Calculations on LiI3·2H2O (P1) with r2SCAN+rVV10 yield an enthalpy of formation of -0.91 eV per atom.

With r2SCAN, we obtain for Sc2Rh6C (Fm-3m) an enthalpy of formation of -0.69 eV per atom.

Calculations on RhReAs2Te2 (P21) with r2SCAN yield an enthalpy of formation of -0.34 eV per atom.

Calculations on NbSCl (R3m) with vdW-DF-cx yield an enthalpy of formation of -1.36 eV per atom.

With r2SCAN, we obtain for LaIr2Si2 (I4/mmm) an enthalpy of formation of -1.12 eV per atom.

Calculations on Li15Cu8Sn6 (R-3m) with r2SCAN yield an enthalpy of formation of -0.27 eV per atom.

With r2SCAN+rVV10, we obtain for Ca3AlSb3 (Pnma) an enthalpy of formation of -1.02 eV per atom.

With r2SCAN, we obtain for SrVO3F (Pnma) an enthalpy of formation of -3.16 eV per atom.

Calculations on La2Cu (Cmcm) with r2SCAN yield an enthalpy of formation of -0.09 eV per atom.

Calculations on NaZr2N3 (C2/m) with r2SCAN yield an enthalpy of formation of -1.55 eV per atom.

With r2SCAN+rVV10, we obtain for LaOs2GeSi (P4/nmm) an enthalpy of formation of -0.61 eV per atom.

Calculations on Rb2LiNbO4 (Cmc21) with r2SCAN yield an enthalpy of formation of -2.44 eV per atom.

With r2SCAN+rVV10, we obtain for MgAlSbTe (R3m) an enthalpy of formation of -0.58 eV per atom.

With r2SCAN+rVV10, we obtain for KHS (R3m) an enthalpy of formation of -0.92 eV per atom. Experiment gives KHS (R-3m) a formation enthalpy of -264.3 kJ/mol, or -0.9131 eV/atom (298.15 K).

Calculations on LiHoIn2 (Cmcm) with r2SCAN yield an enthalpy of formation of -0.52 eV per atom.

With r2SCAN, we obtain for RuOsBeO (P3m1) an enthalpy of formation of -1.42 eV per atom.